1. Ni5F12 in C2/m: r²SCAN+U ΔHf -2.04 eV atom⁻¹
2. K2MgF4 in I4/mmm: r²SCAN minimum direct band gap in r2SCAN (starting point of the model) 7.76 eV